Simulation summary

crystal; system; theory; remark; result
θ-aluminum oxide; Kᵢ diffusion, path: the lowest for long-range travel along one line, charge +1; r²SCAN; not checked against measurements; "lowest eigenvalue of the saddle-point elastic dipole tensor relative to the orientation-averaged ground state (positive for lattice expansion) -23.2 eV; middle principal value of the elastic dipole difference between the transition state and the orientational average of the ground state, positive for expansion 8.3 eV; max. principal value of the migration dipole tensor, transition state minus orientational average of the ground state (> 0 for expansion) 17.1 eV"
4H-silicon carbide; defect pair of a chlorine dopant on a carbon site and a boron dopant on a carbon site (Cl(C)–B(C)), 4H polytype, charge +1, spin 1/2, on the hexagonal site of C and the quasi-cubic site of C, about Cs symmetry, nucleus: C with 4 Si at 1.83 to 1.91 Å, 1.83 Å from the atom with the most spin, mean of 2 alike; DD-PBE0 on HSE06 geometries; -; "A_iso(¹³C) 30.6 MHz; anisotropic ¹³C HFC A_aniso (A∥ = A_iso + 2A_aniso) 2.08 MHz; integrated spin magnetization in the atom's Voronoi volume 0.032 electrons"